Simulation summary

Q: What does r2SCAN-D4//ωB97X-D3(BJ) give for gas-phase negative ion formation via e⁻ + RuO3 → RuO2 + O⁻ (remark: not checked against measurements)?
A: The thermochemical onset at 0 K is 3.54 eV.

Q: What does B2GP-PLYP-D3(BJ)//ωB97X-D3(BJ) give for the gas-phase dissociative ionization e⁻ + Mg(allyl)2 → Mg(allyl)⁺ + allyl + 2 e⁻ (remark: not checked against measurements)?
A: The thermochemical onset at 0 K is 8.84 eV.

Task: estimate the ωB97M-V//ωB97X-D3(BJ) result for the electron-induced ionization and fragmentation of an isolated Pd(OAc) molecule into atomic palladium and a rearranged OAc⁺ ion (2 outgoing electrons) (remark: not checked against measurements).
Answer: thermochemical onset at 0 K 10.41 eV

Q: What does PBE0-D3(BJ)//ωB97X-D3(BJ) give for the electron-induced dipolar dissociation of gaseous Mo(O)H into O⁻ and MoH⁺ (remark: not checked against measurements)?
A: The thermochemical onset at 0 K is 11.97 eV.

Task: estimate the PBE0-D3(BJ)//ωB97X-D3(BJ) result for the gas-phase dissociative ionization e⁻ + NbO(OMe)2 → NbO(OMe) + OCH3⁺ (rearranged) + 2 e⁻ (remark: not checked against measurements).
Answer: thermochemical onset at 0 K 12.06 eV

Task: estimate the B2GP-PLYP-D3(BJ)//ωB97X-D3(BJ) result for the gas-phase dissociative electron attachment e⁻ + InCl2(NHtBu) → InCl(NHtBu)⁻ + Cl (remark: not checked against measurements).
Answer: thermochemical onset at 0 K 1.19 eV

Q: What does r2SCAN-D4//ωB97X-D3(BJ) give for the electron-induced dipolar dissociation of gaseous TiCl3(O2CH) into Cl⁻ and TiCl2(O2CH)⁺ (remark: not checked against measurements)?
A: The thermochemical onset at 0 K is 8.00 eV.

Task: estimate the B2GP-PLYP-D3(BJ)//ωB97X-D3(BJ) result for the gas-phase dissociative electron attachment e⁻ + TeH(OEt) → Te(OEt) + H⁻ (remark: not checked against measurements).
Answer: thermochemical onset at 0 K 2.02 eV

Task: estimate the ωB97M-V//ωB97X-D3(BJ) result for the gas-phase dissociative electron attachment e⁻ + ZnMe(OSiMe3) → Zn(OSiMe3)⁻ + CH3 (remark: not checked against measurements).
Answer: thermochemical onset at 0 K 1.33 eV

Q: What does PBE0-D3(BJ)//ωB97X-D3(BJ) give for the gas-phase dissociative electron attachment e⁻ + YCl2(OEt) → YCl(OEt) + Cl⁻ (remark: not checked against measurements)?
A: The thermochemical onset at 0 K is 1.69 eV.

Q: What does PBE0-D3(BJ)//ωB97X-D3(BJ) give for the gas-phase dissociative ionization e⁻ + AlMe2(NMe2) → AlMe(NMe2)⁺ + CH3 + 2 e⁻ (remark: not checked against measurements)?
A: The thermochemical onset at 0 K is 9.74 eV.

Task: estimate the CCSD(T)//ωB97X-D3(BJ) result for the gas-phase ion-pair formation e⁻ + TaH2F → TaHF⁺ + H⁻ + e⁻ (remark: not checked against measurements).
Answer: thermochemical onset at 0 K 10.14 eV

Task: estimate the ωB97M-V//ωB97X-D3(BJ) result for the gas-phase dissociative ionization e⁻ + TaF5(thf) → TaF4(thf) + F⁺ + 2 e⁻ (thf: tetrahydrofuran) (remark: not checked against measurements).
Answer: thermochemical onset at 0 K 23.75 eV

Q: What does B2GP-PLYP-D3(BJ)//ωB97X-D3(BJ) give for the gas-phase dissociative ionization e⁻ + SiH2(PMe3) → SiH(PMe3) + H⁺ + 2 e⁻ (remark: not checked against measurements)?
A: The thermochemical onset at 0 K is 16.73 eV.

Q: What does B2GP-PLYP-D3(BJ)//ωB97X-D3(BJ) give for the gas-phase dissociative electron attachment e⁻ + HfCl4(AsH3) → HfCl3(AsH3) + Cl⁻ (remark: not checked against measurements)?
A: The thermochemical onset at 0 K is 1.67 eV.

Q: What does B2GP-PLYP-D3(BJ)//ωB97X-D3(BJ) give for gas-phase negative ion formation via e⁻ + OsOF → OsO + F⁻ (remark: not checked against measurements; a ground state's spin is unsure; lacks the spin-orbit correction)?
A: The thermochemical onset at 0 K is 2.30 eV.

Task: estimate the CCSD(T)//ωB97X-D3(BJ) result for the gas-phase dissociative electron attachment e⁻ + AsMe2(SMe) → AsMe(SMe) + CH3⁻ (remark: not checked against measurements).
Answer: thermochemical onset at 0 K 2.52 eV

Q: What does PBE0-D3(BJ)//ωB97X-D3(BJ) give for the gas-phase reaction e + C2F5COF → FCO⁺ + C2F5 + 2e (parent molecule: pentafluoropropionyl fluoride)?
A: The thermochemical onset at 0 K is 12.98 eV.

Q: What does B2GP-PLYP-D3(BJ)//ωB97X-D3(BJ) give for the gas-phase dissociative ionization e⁻ + TaF5(thf) → TaF5⁺ + THF + 2 e⁻ (thf: tetrahydrofuran) (remark: not checked against measurements)?
A: The thermochemical onset at 0 K is 14.78 eV.

Q: What does PBE0-D3(BJ)//ωB97X-D3(BJ) give for the ionizing electron–SnF2(NH2)2 collision in the gas phase that yields the SnF2(NH2) cation, a neutral NH2 fragment and 2 free electrons (remark: not checked against measurements; a structure keeps a stray imaginary mode)?
A: The thermochemical onset at 0 K is 11.76 eV.

Q: What does PBE0-D3(BJ)//ωB97X-D3(BJ) give for the gas-phase dissociative ionization e⁻ + SnMeI2 → SnMeI⁺ + I + 2 e⁻ (remark: not checked against measurements)?
A: The thermochemical onset at 0 K is 9.70 eV.

Q: What does PBE0-D3(BJ)//ωB97X-D3(BJ) give for the ionizing electron–GeH3(SiH3) collision in the gas phase that yields the GeH3 cation, a neutral SiH3 fragment and 2 free electrons (remark: not checked against measurements)?
A: The thermochemical onset at 0 K is 11.06 eV.

Task: estimate the B2GP-PLYP-D3(BJ)//ωB97X-D3(BJ) result for the gas-phase ion-pair formation e⁻ + PH2(vinyl) → PH2⁻ + C2H3⁺ + e⁻ (remark: not checked against measurements).
Answer: thermochemical onset at 0 K 10.86 eV

Task: estimate the CCSD(T)//ωB97X-D3(BJ) result for the gas-phase dissociative electron attachment e⁻ + Se(NEtMe)(OH) → Se(NEtMe) + OH⁻ (remark: not checked against measurements).
Answer: thermochemical onset at 0 K 0.86 eV

Q: What does PBE0-D3(BJ)//ωB97X-D3(BJ) give for the process HOF(g) + e⁻ → OH(g) + F⁺(g) + 2e⁻ (remark: not checked against measurements)?
A: The thermochemical onset at 0 K is 19.37 eV.

Task: estimate the B2GP-PLYP-D3(BJ)//ωB97X-D3(BJ) result for the electron-induced dipolar dissociation of gaseous TaI3 into I⁻ and TaI2⁺ (remark: not checked against measurements; a ground state's spin is unsure).
Answer: thermochemical onset at 0 K 7.79 eV

Task: estimate the CCSD(T)//ωB97X-D3(BJ) result for the gas-phase ion-pair formation e⁻ + SiMe2Cl → SiMe2⁺ + Cl⁻ + e⁻ (remark: not checked against measurements).
Answer: thermochemical onset at 0 K 8.05 eV

Task: estimate the r2SCAN-D4//ωB97X-D3(BJ) result for the gas-phase dissociative electron attachment e⁻ + InCl2(OEt) → InCl(OEt) + Cl⁻ (remark: not checked against measurements).
Answer: thermochemical onset at 0 K 0.04 eV

Q: What does ωB97M-V//ωB97X-D3(BJ) give for the gas-phase dissociative electron attachment e⁻ + SiMe3(OMe) → SiMe2(OMe)⁻ + CH3 (remark: not checked against measurements)?
A: The thermochemical onset at 0 K is 3.03 eV.

Task: estimate the CCSD(T)//ωB97X-D3(BJ) result for the gas-phase ion-pair formation e⁻ + Al(MeCp)Me → AlMe⁺ + MeCp⁻ + e⁻ (remark: not checked against measurements).
Answer: thermochemical onset at 0 K 8.10 eV

Task: estimate the CCSD(T)//ωB97X-D3(BJ) result for the gas-phase dissociative ionization e⁻ + SnMe(OH)2 → Sn(OH)2⁺ + CH3 + 2 e⁻ (remark: not checked against measurements).
Answer: thermochemical onset at 0 K 10.30 eV

Task: estimate the B2GP-PLYP-D3(BJ)//ωB97X-D3(BJ) result for the gas-phase ion-pair formation e⁻ + Zr(CH2tBu)Cl3 → Zr(CH2tBu)Cl2⁺ (rearranged) + Cl⁻ + e⁻ (remark: not checked against measurements).
Answer: thermochemical onset at 0 K 7.83 eV